Calculations on a shorted capacitor of wurtzite Al0.67Sc0.33N (0001) on Mo(110) and under Al(111) (8 cation planes thick, ordered alloy with zigzag chains of the rarer cation, bcc Mo and fcc Al strained to fit the film, abrupt single-domain model, polarized toward the top interface, at the interface that the polarization points away from) with r2SCAN+rVV10 (remark: not checked against measurements) yield an areal density of contacts from the film's N to the electrode's Mo of 19.3 per nm², a shortest length of contacts from the film's N to the electrode's Mo of 2.07 Å, a mean length of contacts from the film's N to the electrode's Mo of 2.33 Å, an areal density of contacts from the film's Al to the electrode's Mo of 13.3 per nm², a shortest length of contacts from the film's Al to the electrode's Mo of 2.66 Å and a mean length of contacts from the film's Al to the electrode's Mo of 2.92 Å.